rev-vdW-DF2 run on the reaction (CH3)2NNH2* → N(CH3)2* + NH2* on Ir(111) precovered with 1.9 (EtCp) per nm², 1.61 nm² cell finished: breaking N–N bond length in the transition state = 1.83 Å, magnitude of the imaginary frequency at the transition state in the rigid-slab approximation = 345 1/cm, net atomic Bader charges summed over the adsorbate in the transition state = 0.04 e, change in forward activation energy on including zero-point energy = -0.05 eV